First-principles data

Q: What does PBEsol give for PdPt5Ag2 in Immm?
A: The mean atomic volume is 15.2 Å3/atom.

Q: What does TASK give for Sn<sub>2</sub>HfSiO<sub>6</sub> in R3, no. 146?
A: The effective mass of electrons is 1.06 m0.

Task: estimate the PBEsol+D3(BJ) result for Ag<sub>2</sub>CdGeS<sub>4</sub> in I-4, no. 82 (+1.5% (001) biaxial strain).
Answer: total energy per atom referenced to zero strain 1.385 meV atom⁻¹ and average in-plane stress (tensile positive) 0.688 GPa

Q: What does PBEsol give for RbI<sub>2</sub> in C2/m, no. 12 (same cell size and shape as CsI<sub>2</sub>)?
A: The direction-averaged optical dielectric constant is 4.210 and the polarization-averaged long-wavelength refractive index is 2.052.

Q: What does PBEsol give for MgRhZn in Pm, no. 6?
A: The ρ(300 K) is 9.0 μΩ-cm.

Task: estimate the r2SCAN result for gamma-Si<sub>3</sub>N<sub>4</sub> in Fd-3m, no. 227 (+1% (111) biaxial strain).
Answer: lowest q = 0 optical phonon frequency ν<sub>opt</sub> (minus sign if imaginary) 311.9 cm^-1

Task: estimate the PET-OMAD-S (machine-learned potential) result for InGa<sub>2</sub>AlAs<sub>4</sub> in Pmm2, no. 25 (+0.8% (001) biaxial strain) (remark: without LO-TO splitting).
Answer: highest optical phonon frequency at Γ 355 cm^-1

Task: estimate the r²SCAN+D3(BJ)-ATM result for RbLi2YCl6 in R-3.
Answer: static dielectric constant κ 6.9